Computed values

| Compound | System | Theory | Remark | C_Q(⁷¹Ga) [MHz] |
|---|---|---|---|---|
| amorphous InGaZnO4 of low density (4.75 g/cm³) | Ga atom (bonded to 4 O; 3.97 Å from the defect) at an O vacancy holding one H (charge +1; as H on metal; the missing O was bonded to 1 Ga and 2 Zn; nearest metals Ga at 1.8 Å, Zn at 2.1 Å, Zn at 2.8 Å, In at 3.1 Å and Ga at 3.7 Å) | LAK on r2SCAN geometries | such values missed their lab check; a learned potential made the glass | 34.5 |